First-principles data

Calculations on magnesium at an interstitial site (Mgᵢ) in cristobalite-like germanium diselenide (I4̄2d, tetragonal) with DD-RSH-CAM yield a distance between Mg and its nearest neighbor Se in the +2 charge state of 2.59 angstrom and a distance between Mg and its nearest neighbor Se in the 0 charge state of 2.53 angstrom.